First-principles data

Compound; System; Theory; Remark; Isotropic hyperfine constant a(²⁹Si) [MHz]; Anisotropic HF interaction constant b for ²⁹Si (defined by A∥ = a + 2b) [MHz]
Si; Zn_Si–H_i complex, charge 0, spin 1/2, about C1 symmetry, nucleus: Si with 3 Si at 2.32 to 2.36 Å and 1 Zn at 2.37 Å, 4.0 Å from the atom with the most spin; HSE06; "probably depends on the cell's size; the isotropic part lacks core polarization"; -37.5; -18.8